When Zr2InB [P63/mmc] (shear strain of +3% between the [11-20] and [1-100] directions) is calculated with r²SCAN, the density of states within about 0.2 eV of the Fermi energy is 0.578 states/eV per atom, the energy relative to the unstrained structure is 3.790 meV per atom and the tangential stress is 2.030 GPa.